- InGaZnO4 in the amorphous phase, O atom (neighbours Zn at 1.88 Å (which has 3 O), Zn at 1.98 Å (4 O), Zn at 2.05 Å (4 O), Zn at 2.12 Å (4 O); 2.34 Å from the defect) at an O vacancy (charge +2; the missing O was bonded to 2 In and 2 Zn; nearest metals Zn at 2.2 Å, In at 2.3 Å, In at 2.4 Å, Zn at 2.5 Å and Zn at 3.4 Å), 1 eV smearing, energy calibration from the experimental ZnO peak position: LAK with a full core hole on r2SCAN geometries (remark: not checked against measurements; a learned potential made the glass) absolute height of the 1st of 3 peaks in the oxygen K-edge absorption spectrum 1.11 Mb, O K-edge absorption cross section at the 2nd of 3 peaks 0.75 Mb, photoabsorption cross-section σ at the 3rd of 3 O K-edge peaks 0.47 Mb
- amorphous indium gallium zinc oxide with an atomic ratio of In:Ga:Zn = 2:1:2, O atom (neighbours Ga at 1.90 Å (which has 4 O), Zn at 1.97 Å (4 O), Zn at 2.00 Å (4 O), Zn at 2.13 Å (5 O)), defect-free, melt-quenched sample 3, broadened by 1 eV, energy scale aligned to the experimental peak of ZnO: r2SCAN with a full core hole (remark: not checked against measurements; a learned potential made the glass) absolute height of the 1st of 2 peaks in the oxygen K-edge absorption spectrum 1.32 Mb, O K-edge absorption cross section at the 2nd of 2 peaks 0.92 Mb